According to PBE, YScN2 (C2/m, #12) (remark: doubtful: so small a gap may close between the k-points) has a calculated band gap E_g of 0.09 eV.

According to HSE06, YAlO3 (R-3c) has a calculated band gap E_g of 6.76 eV.